DFT results

IrTaTi$_{2}$, (110) film, thickness of about 9 Å, with substitution of the outermost Ir by Rh by GAM => work function Φ 4.14 eV
tetragonal silver tetraiodomercurate, neutral Ag vacancy defect (Vac$_{\mathrm{Ag}}$) (site 2 of 2), supercell size: 35 atoms by DFT (r2SCAN) => average outward displacement of the defect's nearest neighbors -0.136 Å, maximum atomic displacement in the host lattice 0.166 Å
rhombohedral Nb$_{2}$Zr$_{2}$CN$_{3}$ (R3m), (11$\bar{2}$0) face, thickness t = 7.9 Å by TM (remark: doubtful: it includes the strain energy of another functional's geometry) => surface energy γ 2.98 J/m^2
tetragonal BeSr$_{3}$N$_{2}$O (P4/mmm), Li incorporated on the Be sublattice (Li$_{\mathrm{Be}}$), 1 out of 4 by WC (remark: doubtful: the moment doesn't fit the electron count, so bands are partly filled on this k-mesh) => calculated maximum gap around the Fermi energy 0.849 eV, calculated HOMO-LUMO gap 0.000 eV
K2LiInAs2 (Cmce), (110) surface, 9.9 Å film by hybrid DFT (HSE06) => ionization potential 3.84 eV
rhombohedral Al$_{7}$Ag$_{2}$Mg$_{3}$ (R$\bar{3}$m), neutral Mg vacancy defect (Vac$_{\mathrm{Mg}}$) (20-fold site), relative to the pure elements, supercell of 48 atoms by TM (remark: doubtful: it includes the strain energy of another functional's geometry) => E$_{form}$ 1.44 eV
trigonal W$_{2}$STe$_{3}$ (P$\bar{3}$m1), Nb incorporated on the W sublattice (Nb$_{\mathrm{W}}$) (next to 6 Te), doped with 25% niobium by HISS (remark: doubtful: a hybrid seldom loses a moment, so this one has probably kept a false state from its start) => calculated HOMO-LUMO gap 0.000 eV, M$_{tot}$ per cell 0.125 Bohr magnetons, maximum site-projected spin moment 0.113 Bohr magnetons
tetragonal SnGaAu$_{4}$Sb$_{2}$ (I4/mmm), (100) face, thickness t = 5.6 Å by DFT-PBEsol => work function Φ 4.49 eV